| Crystal | Symmetry | System | Method | Remark | Result |
|---|---|---|---|---|---|
| ordered ZrVGe0.75Si0.25 | Pm, #6 | - | DFT-r2SCAN | - | K_0 139 GPa |
| Ge7Si3O20 | Cmmm | - | DFT-r2SCAN | - | total magnetic moment per atom 0.00 μB/atom |
| Hf2MnTe2 | I4/mmm, #139 | - | DFT-r2SCAN | - | mass per unit volume 8.98 g/cm³; cohesion energy 4.65 eV atom⁻¹; electronic density of states at the Fermi level N(E_F) 0.516 per eV per atom |
| K2CaSnO4 | I-4 | (100) surface | DFT-r2SCAN | on (100), next to Ca, K and O | kinetic barrier to dissociation of surface-bound H2 with the r2SCAN meta-GGA 0.24 eV; final-state energy for H2 dissociation onto adjacent sites (r2SCAN) -0.24 eV |
| Ga6SnO10F2 | Cm | (010) surface | r2SCAN+rVV10 | - | electron affinity E_ea calculated with a semilocal XC functional 4.93 eV; ionization energy (IE) calculated with a semilocal XC functional 7.60 eV |
| GdSi62N | R3m, #160 | - | DFT-r2SCAN | the magnetic order is undecided | maximum atomic magnetic moment μ_max 6.93 μ_B; spontaneous magnetization 0.06 T; energy by which FM order is favored over the best competing order 0.0 meV per magnetic atom |
| β′-arsenic tritelluride | - | (0 0 1) surface plane | r2SCAN+rVV10 | - | ionization potential (IP) 4.97 eV |
| CuBa3KTe4 | R3m, #160 | - | DFT-r2SCAN | - | total magnetic moment per atom 0.00 μB/atom |